1. Ag, diffusion of Ag-site Cu via Ag vacancies, path: the lowest for long-range travel: DFT-r2SCAN (remark: a rival form or path lies close; the same calculation in PBEsol missed its lab check) lowest eigenvalue of the saddle-point elastic dipole tensor relative to the orientation-averaged ground state (positive for lattice expansion) 0.1 eV, ΔP2 (ΔP1 ≤ ΔP2 ≤ ΔP3), principal values of the saddle-point elastic dipole minus the orientation-averaged ground-state dipole, positive = expansive 1.7 eV, highest principal value of the activation elastic dipole tensor (saddle point minus orientation-averaged ground state, positive for expansion) 4.7 eV
2. an isolated pair of neutral Si and I atoms, lowest electronic state found, head-on collision, by centre-of-mass energy: scalar-relativistic LDA (remark: not checked against measurements) closest-approach distance at 1000 eV 0.560 angstrom, closest-approach distance at 3000 eV 0.376 angstrom
3. gaseous MoF2(OH), name: difluoro(hydroxo)molybdenum: ωB97M-V//ωB97X-D3(BJ) spin degeneracy of the electronic ground state 4
4. clean Cu(111) vs. amorphous SiO2 with 4.1 OH/nm², initial uptake of (cyclopentadienyl)tris(dimethylamido)hafnium after the inhibitor butanethiol (100 Pa; a full layer wherever it stays), precursor partial pressure 10 Pa: transition-state theory on r2SCAN+rVV10 (no better than guessing on published processes) (remark: this method missed its lab check on sticking probabilities; first steps on ideal surfaces, not a film's selectivity; one patch of a glass that a learned potential made; the slab has a lower form; this approach missed its lab check on selectivity; uptake on Cu(111) is rough) log10 of the ratio of the uptake rate on Cu(111) to that on SiO2 at 150 °C -43.1, log10 of the ratio of the uptake rate on Cu(111) to that on SiO2 at 250 °C -36.7
5. gas-phase dissociative ionization e⁻ + ScHEt2 → ScEt2⁺ (rearranged) + H + 2 e⁻: ωB97M-V//ωB97X-D3(BJ) (remark: not checked against measurements) thermodynamic threshold energy at 0 K 8.54 eV
6. an adlayer of NH3 on Rh(211), 1.07 nm² cell: rev-vdW-DF2 (remark: at best metastable in rev-vdW-DF2) average adsorption energy per adsorbate at a coverage of 8.4 nm⁻² (negative if bound) -0.63 eV, average adsorption energy per adsorbate at a coverage of 9.4 nm⁻² (negative if bound) -0.54 eV
7. hydroxylated monoclinic HfO2(-111) with 2.3×10¹⁴ cm⁻² terminal and 2.3×10¹⁴ cm⁻² bridging OH groups, reaction O-H* + O-Hf(NMe2)3* → (O)2Hf(NMe2)2* + HNMe2 (later ligand exchange; following O-H* + Hf(NMe2)4 → O-Hf(NMe2)3* + HNMe2; the grafted Hf is bonded to two O of the surface), surface cell area 1.31 nm²: r2SCAN+rVV10 Bader net atomic charge on the reacting O atom, transition state -1.30 e, Bader net atomic charge on the reacting H atom, transition state 0.57 e, Bader net atomic charge on the reacting N atom, transition state -1.23 e
8. a single Ni adatom on monolayer MoS2 under 1.5% of biaxial tension: HSE06+D3(BJ)//r2SCAN+rVV10 (remark: the same calculation in r2SCAN+rVV10 missed its lab check on metal adatoms; D3's coefficients switch near this geometry) adsorption energy relative to the free atom (negative = bound) -2.478 eV
9. pair of neutral C and Sb atoms in vacuum, pair potential normalized to the Coulomb repulsion of the bare nuclei, lowest electronic state obtained: scalar-relativistic r2SCAN (remark: not checked against measurements) screening function at an interatomic distance of 1.8 Å -0.00139
10. bare (0001) face of ruthenium, reaction SiMe2(nOct)(NMe2) → C12H28NSi* + H* (by C-H scission; SiMe2(nOct)(NMe2) = (dimethylamino)dimethyl(octyl)silane), in-plane cell area 1.57 nm², pressure of the gas 10 Pa: transition-state theory on optB88-vdW//r2SCAN+rVV10 (remark: r2SCAN+rVV10 missed its lab check on sticking probabilities; assumes that the H is carried off; crowded by its periodic images) common logarithm of the net per-site reaction rate in s⁻¹ at 150 °C, competition from other reactions ignored 4.2, common logarithm of the net per-site reaction rate in s⁻¹ at 250 °C, competition from other reactions ignored 4.2, common logarithm of the net per-site reaction rate in s⁻¹ at 350 °C, competition from other reactions ignored 4.2, common logarithm of the net per-site reaction rate in s⁻¹ at 450 °C, competition from other reactions ignored 4.1
11. amorphous SiO2 with a surface OH density of 4.1 nm⁻², band of the rock of CH2 bonded to C and Si (mixed with the rock of CH2 bonded to two C; the lower in wavenumber of 2 such; one mode per cell) at the reacting site after the step O-H* + Si(nPr)(OMe)3 → O-Si(nPr)(OMe)2* + MeOH, 1.5 nm² supercell: DFT-PBEsol (remark: not checked against measurements; one small patch, and a learned potential made the glass; the product may have lower forms; less sure, as it couples to atoms that were held) surface-normal component of the infrared intensity per cell 19 km/mol
12. beta-Si3N4, Ta atom occupying a Si lattice site (TaSi): DD-RSH-CAM (remark: spin-orbit coupling matters here, and is left out; less sure for a partly filled d or f shell; an unsure finite-size correction; the carriers may be the host's own; a charge may not be stable; this method missed its lab check) ε(-4/-5) − Ev 6.50 eV, Ec − ε(-4/-5) 0.38 eV
13. polar orthorhombic (Pca21) Hf0.5Zr0.5O2 with Si on 6.25% of the cation sites, (111) film at -2% biaxial strain, one quasi-random Hf15Zr15Si2O64 cell, single domain, axis 1 the long one and 3 along the polarization as counted from fluorite: r2SCAN+rVV10 (remark: not checked against measurements) elastic stiffness constant C44 83 GPa, elastic stiffness constant C55 45 GPa, elastic stiffness constant C66 101 GPa
14. 4H-SiC in P63mc, interstitial N next to interstitial N, 4H polytype, charge -1, spin 1/2, about C1 symmetry, nucleus: Si with 4 C at 1.90 to 1.99 Å and 1 N at 1.97 Å, 1.97 Å from the atom with the most spin: DFT-HSE06 (remark: this charge is never the stable one; the isotropic part lacks core polarization) ²⁹Si HFC Axx (principal value of smallest magnitude) 18.4 MHz, ²⁹Si hyperfine parameter A2 (principal values ordered by magnitude) 24.7 MHz, largest-magnitude principal value of the ²⁹Si hyperfine tensor 25.8 MHz
15. reaction of the HF2⁻ anion with Ge(OH)3–SiH3 (model compound for SiGe) that cleaves the Ge–Si linkage in water, microsolvated by 3 extra waters, 1 mol/L etchant, associative route: PBE0-D3(BJ)/SMD//B3LYP-D4 (remark: this method missed its lab check) ΔG of the reactant complex vs. separated reactants (25 °C) 10.7 kJ/mol, relative Gibbs energy of TS1 (Ge-F formation, 25 °C, separated reactants taken as zero) 44.5 kJ/mol, ΔG(INT1, adduct) at 25 °C relative to separated reactants 25.6 kJ/mol, free energy of the second transition state (Ge–Si bond breaking) relative to the isolated reactants at 25 °C 143.9 kJ/mol, ΔG of the second intermediate vs. separated reactants (bond broken, new group bound to the center, 25 °C) 134.4 kJ/mol, ΔG(TS3, 2 H transfers) vs. separated reactants at 25 °C 148.2 kJ/mol
16. solid Zr(C16H20)(BH4)2 (C16H20 has SMILES CC(C)(c1ccc[cH-]1)C(C)(C)c1ccc[cH-]1), molecular crystal, space group P-1, 2 formula units per primitive cell: rev-vdW-DF2 mean r(Zr–C) 2.503 angstrom, mean r(Zr–B) 2.581 angstrom, intermolecular d_min(B···H) 2.74 angstrom, intermolecular d_min(C···H) 2.75 angstrom, min. intermol. C-C dist. 3.34 angstrom